Simulation summary

Calculations on HfV3C4 in Pm-3m with r2SCAN (remark: without LO-TO splitting) yield a highest Γ-point phonon frequency of 801 cm-1.
With LDA, we obtain for rock-salt PbSe (sheared by +3.6% between the [001] and [110] axes) (remark: without LO-TO splitting) a highest Γ-point phonon frequency of 50 cm-1. Experiment gives unstrained PbSe (NaCl type, Fm-3m) a zone-centre TO phonon of 44 cm⁻¹ (77 K).